Computed values

BeMgSe2 [P-4m2] | r2SCAN50 | computed minimum direct energy gap 6.164 eV
AgAsO3 [C2/m] | r2SCAN50 | computed minimum direct energy gap 5.231 eV
Zn2HgSeTe2 [Cm] | HSE12s | computed minimum direct energy gap 1.202 eV | directional harmonic mean hole mass ⟨1/mh*⟩⁻¹ 0.221 m0
CdPbF6 [R-3] | LDA | computed minimum direct energy gap 2.365 eV